DFT results

| Formula | Space group | System | Functional | Remark | Result |
|---|---|---|---|---|---|
| InGaZnO4 | P2/m | Se on O's site, Ga and Zn ordered in rows, charge +1, spin 1/2, on the O site with 2 Ga and 2 Zn at a mean 2.03 Å, about Cs symmetry, nucleus: O with 1 Ga at 1.86 Å and 2 Zn at 1.97 to 1.99 Å, 2.83 Å from the atom with the most spin, mean of 2 alike | PBEsol on HSE06 geometries | this charge is never the stable one | isotropic hyperfine interaction with the oxygen-17 nucleus -29.9 MHz; ¹⁷O anisotropic HFCC A_aniso (A∥ = A_iso + 2A_aniso) -14.7 MHz; e²qQ/h for ¹⁷O 4.03 MHz; net unpaired spin inside the atomic Voronoi polyhedron 0.094 electrons |
| amorphous SiO2 with 4.1 OH per nm² | - | methoxo(methyl)bis(methylcyclopentadienyl)hafnium adsorbed on a full inhibitor layer of butylphosphonic acid (bound by BuPO3H2 + OH* → PC4H10O3* + H2O; 3.4 per nm²), 1.45 nm² cell | transition-state theory on r²SCAN+rVV10 | not checked against measurements; one patch of a glass that a learned potential made; the slab has a lower form; with estimated vibrations | molecular desorption activation energy from the local Arrhenius slope at 250 °C 0.78 eV; lg(A/s⁻¹) for desorption of the undissociated molecule, T = 250 °C 18.8; log10 k_des (k_des in s⁻¹) for desorption of the intact molecule at 150 °C 9.4; log10 k_des (k_des in s⁻¹) for desorption of the intact molecule at 250 °C 11.2; log10 k_des (k_des in s⁻¹) for desorption of the intact molecule at 350 °C 12.4 |
| hydroxylated monoclinic HfO2(-111), with 2.3 terminal OH and 2.3 bridging OH per nm² | - | band of the O-H stretch of hydrogen-bonded OH bonded to two Hf (the higher in wavenumber of 2 such; one mode per cell) at the reacting site before the step (O)2HfCl2* + H2O → (O)2HfCl(OH)* + HCl (earlier: HfCl4 binds at O-H and loses Cl as HCl, then the grafted group loses Cl as HCl to another O-H), 1.3 nm² cell | PBEsol | such values missed their lab check in r2SCAN+rVV10 | band position (harmonic approximation) 3038 cm⁻¹ |
| Ru(0001), with a full layer of H in fcc hollows | - | C atom (in C11H24N3Zr, which has no bond to the surface; bonded to 3 H and N; C-N 1.45 Å; one of 5 alike) of reacted ZrCp(NMe2)3 (turned into C11H24N3Zr (with H from the slab, with no bond to the surface)), coverage 0.99 per nm² | r²SCAN on r²SCAN+rVV10 geometries | other products may be lower | ground-state Bader charge of C 0.32 e; spread of initial-state C 1s binding-energy shifts over like sites (maximum minus minimum) 0.27 eV |
| V_O in a-In-Ga-Zn-O (In:Ga:Zn = 4:1:1) | - | - | HSE06 (relaxed in HSE06) | a learned potential made the glass; not checked against measurements | σ(E_m,min) over sites, single vacancy hop, q = +2 0.24 eV |
| Mo2N | I41/amd | ruthenium diffusing by the vacancy mechanism, Mo-substitutional, in a pair with V_Mo, rich limits at Δμ_i = 0 or zero vacancy formation energy, whichever is reached first, without other compounds | optB86b-vdW on r²SCAN geometries | the same calculation in r2SCAN missed its lab check; the host's order may not be its lowest; the perfect host can distort, which makes this less sure; may not be converged with the cell's size; a lower path may be missing; diffusion in real samples may be far faster | activation energy for diffusion including vacancy formation in the molybdenum-rich limit 2.51 eV; activation energy for diffusion including vacancy formation in the nitrogen-rich limit 2.26 eV |
| gaseous OsH3⁺ | - | triplet, cation of: osmium trihydride | ωB97X-D3(BJ) | - | harmonic wavenumber of normal mode 1 of 6 in order of increasing frequency 187 cm⁻¹; harmonic wavenumber of normal mode 2 of 6 in order of increasing frequency 211 cm⁻¹; harmonic wavenumber of normal mode 3 of 6 in order of increasing frequency 725 cm⁻¹; harmonic wavenumber of normal mode 4 of 6 in order of increasing frequency 2321 cm⁻¹; harmonic wavenumber of normal mode 5 of 6 in order of increasing frequency 2356 cm⁻¹; harmonic wavenumber of normal mode 6 of 6 in order of increasing frequency 2370 cm⁻¹ |
| β-Si3N4 | P63/m | antimony substituting for nitrogen, charge -1, spin 1/2, on the N site with 3 Si at a mean 1.74 Å, about Cs symmetry, nucleus: Si with 4 N at 1.73 to 1.74 Å, 4.59 Å from the atom with the most spin | PBEsol on HSE06 geometries | this charge is never the stable one; the isotropic part lacks core polarization | ²⁹Si isotropic hyperfine coupling constant -62.1 MHz; axial component b of the ²⁹Si hyperfine tensor (A∥ = a + 2b) -3.32 MHz |
| Si-I | - | substitutional gallium neighboring a carbon interstitial, charge 0, spin 1/2, about C2v symmetry, nucleus: Si with 4 Si at 2.33 to 2.36 Å, 3.23 Å from the atom with the most spin, mean of 4 alike | r²SCAN on HSE06 geometries | the isotropic part lacks core polarization | ²⁹Si isotropic hyperfine coupling constant -37.5 MHz; axial component b of the ²⁹Si hyperfine tensor (A∥ = a + 2b) -4.19 MHz |
| BO* → B* + O* on Mo(111) | - | - | rev-vdW-DF2 | not checked against measurements | reaction energy with each species adsorbed separately 0.33 eV |
| amorphous phase of Ta2O5 | - | reaction Ta-O + H2O → Ta-OH + H-O of one molecule with one Ta-O bond, single site chosen for a low-energy product: bond length 1.92 Å, Ta under attack with 6 O neighbors, departing O with 2 Ta neighbors and a bond angle of 143° | PBE0-D3(BJ) on r²SCAN+rVV10 geometries | barely checked against measurements; a learned potential made the glass; probably about 0.2 eV too low, to judge by coupled cluster on molecules; the search is unsure in glasses with a metal; the attacked bond doesn't fully break | TS energy (relative to the isolated molecule and bare glass) 0.39 eV |
| single Ta_Si defect 0.4 Å beneath the Si-terminated TaSi2(10-12) surface | - | - | r²SCAN+rVV10 on rescaled rev-vdW-DF2 geometries | the same calculation in rev-vdW-DF2 missed its lab check on pure metals | E_sub (Ta replacing Si, solid Ta and Si as references) 2.00 eV; seg. energy (ref. like site at depth 4.2 Å, negative favors this site) 0.14 eV |
| Cu | Fm-3m | F_{i} diffusion, at 1 bar F2, assuming a dilute solution and no compound formation | PBEsol + harmonic transition-state theory on rescaled r²SCAN geometries and vibrations | not checked against measurements | log10 P (permeability in atoms/m/s, T = 100 °C) 6.3; log10 P (permeability in atoms/m/s, T = 400 °C) 11.6; log10 P (permeability in atoms/m/s, T = 800 °C) 14.2 |
| 4H-SiC(0001), with one H on each top Si atom, after adsorbing 6.1 O per nm² | - | 0.98 nm² cell | HSE06//r²SCAN+rVV10 | a rebuilt layer, which a real surface needn't reach; on the hexagonally stacked one of this polytype's two terraces; r2SCAN+rVV10 missed its lab check on level shifts; this coverage is unstable against its neighbours, or a lower structure was missed | valence band edge of the top half of the slab, referenced to the vacuum level -4.96 eV; lowest unoccupied state in the upper half of the slab, referenced to the vacuum level -1.65 eV |
| the aqueous cleavage of the Si-O bond of Si(OH)3-OCH3 (a cluster model of deposited SiO2) by HF2⁻ | - | 3 further explicit waters, etchant at 1 mol/L, an alternative to the lowest path found, associative path | PBE0-D3(BJ)/SMD//B3LYP-D4 | this method missed its lab check | largest free energy barrier at 25 °C measured from the reactants or any preceding minimum 64.0 kJ mol⁻¹ |
| amorphous In-Ga-Zn oxide (In:Ga:Zn = 3:1:1) | - | Ga atom (bonded to 4 O at 1.78 to 2.12 Å), defect-free, quenched sample 4 | LAK on r²SCAN geometries | such values missed their lab check; a learned potential made the glass | ⁷¹Ga quadrupolar coupling constant C_Q 37.2 MHz |
| α-AlF3 | R-3c | As on F's site | HSE06 | the host's gap may be too narrow | (2+/+) CTL above the VBM 4.54 eV; (2+/+) CTL below the CBM 6.00 eV; (+/0) CTL above the VBM 5.38 eV; (+/0) CTL below the CBM 5.16 eV; (0/-) CTL above the VBM 7.44 eV; (0/-) CTL below the CBM 3.10 eV |
| W(110) (clean surface) | - | reaction [O]* + HfCp(NMe2)3 → NMe2* + [O]Hf(C5H5)(NMe2)2 (HfCp(NMe2)3 = (cyclopentadienyl)tris(dimethylamido)hafnium) at a full inhibitor layer of butanoic acid (bound by nPrCOOH → C4H7O* + O* + ½ H2; 4.0 per nm²), 1.48 nm² surface unit cell | r²SCAN+rVV10 | not checked against measurements; from a constrained structure, not a true saddle | transition-state energy relative to the separated reactants 3.00 eV; energy barrier with respect to the adsorbed state 4.03 eV |
| wurtzite AlN with 4.17% Nd on the cation sublattice | - | relaxed lattice parameters and positions (zero stress), one Al46Nd2N48 SQS, no configurational averaging | r²SCAN+rVV10 | - | piezoelectrically stiffened longitudinal sound velocity along the c axis 10.42 km s⁻¹ |
| gas-phase dissociation AlMe2(GeH3) → AlMe(GeH3) + CH3 | - | - | B2GP-PLYP-D3(BJ)//ωB97X-D3(BJ) | not checked against measurements | energy required to break the bond at T = 0 K 3.37 eV |
| clean p(2×2) Ge(100) with tilted (buckled) surface dimers and adsorbed NF3 | - | coverage 0.78 per nm², reacted: split into NF2 (on Ge) and F (on Ge), 1 F-N bond opened | r²SCAN+rVV10 | this method missed its lab check; other products may be lower | reaction energy for chemisorption from the gas, with reaction at the surface (negative = exothermic) -3.51 eV |
| reaction NH* + O* → OH* + N* on Si-terminated hexagonal MoSi2(10-11) | - | - | rev-vdW-DF2 | this method missed its lab check | activation barrier from reactants adsorbed at infinite separation 0.94 eV |